Calculated properties

- amorphous HfO2 film surface with an areal OH density of 6.7/nm², reaction [C4H7O2]* + Hf(NMe2)4 → NMe2* + [C4H7O2]Hf(NMe2)3* (Hf(NMe2)4 = tetrakis(dimethylamido)hafnium) at a full inhibitor layer of butanoic acid (bound by nPrCOOH + OH* → C4H7O2* + H2O; 5.0 per nm²), 1.19 nm² cell, gas at 10 Pa: transition-state theory on ωB97M-V//r²SCAN+rVV10 (remark: not checked against measurements; from a constrained structure, not a true saddle; one patch of a glass that a learned potential made; the final products' energy is unknown; with estimated vibrations) log10 of the net turnover frequency in s⁻¹ at 150 °C, neglecting competing reactions -34.6, log10 of the net turnover frequency in s⁻¹ at 250 °C, neglecting competing reactions -29.5, log10 of the net turnover frequency in s⁻¹ at 350 °C, neglecting competing reactions -26.0
- pristine TiN(100), reaction C12H28NSi* + H2 → SiMe2(nOct)(NMe2) + H* at a full inhibitor layer of (dimethylamino)dimethyl(octyl)silane (bound by SiMe2(nOct)(NMe2) → SiC12H28N* + ½ H2; 1.1 per nm²), 1.78 nm² cell: RPBE//r²SCAN+rVV10 (remark: r2SCAN+rVV10 missed its lab check on layers' densities and losses; the reference surface relaxed to a lower form) reaction energy with the products still adsorbed, referenced to the separated reactants -0.11 eV, reaction energy from the separated reactants to the separated products -1.41 eV, desorption energy of the gaseous by-product -1.30 eV
- amorphous MoO3 with 4.1 OH per nm² (a model of molybdenum's native oxide), reaction O-[C4H12NSi]* + Ru(EtCp)2 → O-Ru(EtCp)* + [C4H12NSi]EtCp (Ru(EtCp)2 = bis(ethylcyclopentadienyl)ruthenium) at a full inhibitor layer of bis(dimethylamino)dimethylsilane (bound by SiMe2(NMe2)2 + H* → SiC4H12N* + C2H7N; 2.0 per nm²), less one molecule per cell,, 1.46 nm² cell: optB88-vdW//r²SCAN+rVV10 (remark: not checked against measurements; from a constrained structure, not a true saddle; its electronic state is in doubt; one patch of a glass that a learned potential made) ETS − E(separated reactants) 2.12 eV
- clean Cu(111), reaction [C4H9S]* + Ta(NtBu)(NMe2)3 → NMe2* + [C4H9S]Ta(NtBu)(NMe2)2* (Ta(NtBu)(NMe2)3 = (tert-butylimido)tris(dimethylamido)tantalum) at a full inhibitor layer of butanethiol (bound by BuSH → C4H9S* + ½ H2; 6.1 per nm²), less one molecule per cell,, 1.48 nm² cell: r²SCAN+rVV10 (remark: a surface atom is drawn up, over an unknown barrier; an inhibitor lifts off the surface, over an unknown barrier; an unconfirmed saddle; includes a rearrangement of the surface) Bader charge on the reacting Cu atom in the transition state 0.43 e, Bader charge on the reacting S atom in the transition state -0.52 e, Bader charge on the reacting Ta atom in the transition state 2.38 e, Bader charge on the reacting N atom in the transition state -1.16 e
- β-Si3N4(0001) (surface groups per nm²: 6.0 Si-H, 6.0 NH), bis(ethylcyclopentadienyl)ruthenium adsorbed, 1.50 nm² cell: transition-state theory on optB88-vdW//r²SCAN+rVV10 (remark: not checked against measurements) Arrhenius activation energy Ea,des for desorption of the intact molecule, T = 250 °C 0.82 eV, decadic logarithm of the molecular desorption rate constant in s⁻¹ at 150 °C 7.5, decadic logarithm of the molecular desorption rate constant in s⁻¹ at 250 °C 9.4, decadic logarithm of the molecular desorption rate constant in s⁻¹ at 350 °C 10.7, decadic logarithm of the molecular desorption rate constant in s⁻¹ at 450 °C 11.6
- Ge(100)-(2×1), with one H on each dimer atom, reaction PCl3 → PCl2* + Cl*, 1.28 nm² cell, gas at 10 Pa: transition-state theory on HSE06-D3(BJ)//r²SCAN+rVV10 (remark: r2SCAN+rVV10 missed its lab check on sticking probabilities; a structure isn't fully relaxed; an approximate top, which may be no true saddle; other bonds change too; the product can fall back, so it assumes a further step that takes 1 s; the saddle may be that of another motion) log10 of the net turnover frequency in s⁻¹ at 150 °C, neglecting competing reactions -11.9, log10 of the net turnover frequency in s⁻¹ at 250 °C, neglecting competing reactions -9.6, log10 of the net turnover frequency in s⁻¹ at 350 °C, neglecting competing reactions -8.2, log10 of the net turnover frequency in s⁻¹ at 450 °C, neglecting competing reactions -8.2
- bare Ru(0001), reaction Hf(NMe2)4 → C8H23HfN4* + H* (by C-H scission; Hf(NMe2)4 = tetrakis(dimethylamido)hafnium) at a full inhibitor layer of butyl(dimethylamino)dimethylsilane (bound by SiMe2(nBu)(NMe2) → SiC8H20N* + ½ H2; 1.9 per nm²), less one molecule per cell,, 1.57 nm² cell, gas at 10 Pa: transition-state theory on optB88-vdW//r²SCAN+rVV10 (remark: not checked against measurements; a higher saddle may lie on the way; an unconfirmed saddle; no path to this product was searched; the inhibitors move aside, over an unknown barrier; with estimated vibrations) log10 of the net turnover frequency in s⁻¹ at 150 °C, neglecting competing reactions 4.1, log10 of the net turnover frequency in s⁻¹ at 250 °C, neglecting competing reactions 4.1, log10 of the net turnover frequency in s⁻¹ at 350 °C, neglecting competing reactions 4.0
- amorphous Al2O3 film surface with an areal OH density of 7.2/nm², reaction C6H15OSi* + H2 → C6H16OSi + H* at a full inhibitor layer of butyl(dimethylamino)dimethylsilane (bound by SiMe2(nBu)(NMe2) + H* → SiC6H15* + C2H7N; 2.7 per nm²), 1.11 nm² cell, gas at 10 Pa: transition-state theory on optB88-vdW//r²SCAN+rVV10 (remark: r2SCAN+rVV10 missed its lab check on layers' densities and losses; one patch of a glass that a learned potential made; the slab has a lower form) Arrhenius Ea of the reaction from the adsorbed state at 250 °C 1.92 eV, decadic logarithm of the rate coefficient in s⁻¹ for reaction out of the adsorbed state at 250 °C -6.9, log10 of the reverse rate constant in s⁻¹ at 250 °C 12.8, log10 of the reactive sticking probability at 250 °C -21.3